First-principles data

compound & symmetry & functional & remark & direct optical absorption onset E_onset at 1 μm⁻¹ [eV] & calculated absorption onset relative to the band gap [eV] & direct optical absorption onset E_onset at 10 μm⁻¹ [eV] & absorption coefficient at 589 nm from direct transitions [per μm] & ideal solar conversion efficiency of a 0.5 micron thick PV cell without phonon-assisted absorption [%] \\
\hline
KRb5Cl6 & C2/m, monoclinic & r2SCAN+rVV10 shifted to the HSE06 gap & - & 6.39 & 0.01 & 7.16 & 0.00 & 0.0 \\
K2Ag2SrCl6 & C2/m & r2SCAN+rVV10 shifted to the HSE06 gap & - & 4.73 & 0.31 & 5.60 & 0.00 & 0.0 \\
palladium(II) selenate & C2/c, monoclinic & r2SCAN shifted to the HSE06 gap & - & 3.49 & 0.18 & 3.58 & 0.00 & 1.3 \\
KAuO & I4/mmm & r2SCAN shifted to the HSE06 gap & - & 3.44 & 0.68 & 3.92 & 0.00 & 1.2 \\
Sr3Te2O9 & P6_3/mmc, hexagonal & r2SCAN shifted to the HSE06 gap & - & 4.87 & 0.57 & 5.60 & 0.00 & 0.0 \\
Ba(VO)2(HSeO3)2(SeO3)2 & P21/c & r2SCAN+U shifted to the HSE06 gap & - & 3.98 & 0.26 & 5.38 & 0.00 & 0.1 \\
LiInI4O12 & P-1, triclinic & r2SCAN+rVV10 shifted to the HSE06 gap & - & 4.72 & 0.05 & 5.11 & 0.00 & 0.0 \\
C24H30O18P6Tb2 & P-1 & r2SCAN+rVV10 shifted to the HSE06 gap & 4f levels left out & 5.03 & 0.11 & 5.13 & 0.00 & 0.0 \\
C10H18N8O14U & P-1, triclinic & r2SCAN+rVV10 shifted to the HSE06 gap & - & 3.80 & 0.15 & 5.04 & 0.00 & 0.2 \\
C23H18Ag2N12 & P1, triclinic & r2SCAN+rVV10 shifted to the HSE06 gap & - & 3.60 & 0.03 & 4.75 & 0.00 & 0.7 \\
UTlKBr6 & P-31c, trigonal & r2SCAN+U shifted to the HSE06 gap & - & 3.69 & 0.74 & 4.55 & 0.00 & 1.4 \\
Na2UO2(BO3) & Cmcm & r2SCAN+U shifted to the HSE06 gap & - & 4.92 & 1.35 & 6.33 & 0.00 & 0.1 \\
TiKBr4 & P-1, triclinic & r2SCAN+U+rVV10 shifted to the HSE06 gap & - & 3.63 & 0.77 & 3.74 & 0.00 & 2.6 \\
uranyl(VI) iodate & P2_1/c, monoclinic & r2SCAN shifted to the HSE06 gap + SOC & - & 3.96 & 0.08 & 4.56 & 0.00 & 0.0 \\
CaSrBa2Se4 & P2/m, monoclinic & r2SCAN+rVV10 shifted to the HSE06 gap & - & 3.22 & 0.46 & 3.44 & 0.00 & 2.5 \\
Tl2ZrW3O12 & C2 & r2SCAN shifted to the HSE06 gap & - & 4.54 & 0.22 & 5.01 & 0.00 & 0.0 \\
Co4(C2O4)(PO4)2·2H2O & P2_1/c, monoclinic & r2SCAN+U+rVV10 shifted to the HSE06 gap & - & 4.38 & 0.12 & 5.65 & 0.00 & 0.0 \\
RbTiCl5 & Imm2 & r2SCAN+rVV10 shifted to the HSE06 gap & - & 3.80 & 0.09 & 4.21 & 0.00 & 0.3 \\
RbThReN4 & P21/m & r2SCAN shifted to the HSE06 gap & - & 3.59 & 0.18 & 3.74 & 0.00 & 0.9 \\
C4H8N2O2S & P-1 & r2SCAN+rVV10 shifted to the HSE06 gap & - & 3.51 & 0.05 & 3.54 & 0.00 & 1.2 \\
MnTlLiBr4 & I-4, tetragonal & r2SCAN+U+rVV10 shifted to the HSE06 gap & - & 4.48 & 0.18 & 4.83 & 0.00 & 0.0 \\
Mn3MgCl8 & R-3m, rhombohedral & r2SCAN+U+rVV10 shifted to the HSE06 gap & - & 5.93 & 1.09 & 6.65 & 0.00 & 0.0 \\
V2KAsO8 & C2/m, monoclinic & r2SCAN shifted to the HSE06 gap & - & 4.40 & 0.34 & 4.91 & 0.00 & 0.0 \\
K4VCl6 & P4/mnc & r2SCAN+U+rVV10 shifted to the HSE06 gap & - & 4.46 & 0.13 & 6.72 & 0.00 & 0.0 \\
RuCa2Na3O6 & C2/m, monoclinic & r2SCAN shifted to the HSE06 gap & - & 3.19 & 0.15 & 3.27 & 0.00 & 1.9 \\
In2KCs3Cl6 & C2/m, monoclinic & r2SCAN+rVV10 shifted to the HSE06 gap & - & 4.18 & 0.33 & 4.48 & 0.00 & 0.0 \\
C8H11BF4N6O2 & P-1, triclinic & r2SCAN+rVV10 shifted to the HSE06 gap & - & 4.10 & 0.03 & 4.52 & 0.00 & 0.0 \\
C14H20Cl2N4O4 & P-1, triclinic & r2SCAN+rVV10 shifted to the HSE06 gap & - & 3.74 & 0.05 & 3.74 & 0.00 & 0.4 \\
LuRbO2 & R-3m, rhombohedral & r2SCAN shifted to the HSE06 gap & - & 5.19 & 0.17 & 5.45 & 0.00 & 0.0 \\
ZrHg3Se2F6 & P-3m1, trigonal & r2SCAN shifted to the HSE06 gap & - & 4.85 & 0.40 & 4.99 & 0.00 & 0.0 \\
C13H17NOS & P-1, triclinic & r2SCAN+rVV10 shifted to the HSE06 gap & - & 4.16 & 0.16 & 4.39 & 0.00 & 0.0 \\
TcBi2CaO6 & P2_1/c, monoclinic & r2SCAN shifted to the HSE06 gap & - & 2.95 & 0.20 & 3.21 & 0.00 & 4.9 \\